First-principles data

Task: estimate the PET-OMat-S (machine-learned potential) result for trigonal WPd2NiSi2 (P3m1).
Answer: volume 13.7 Å³ per atom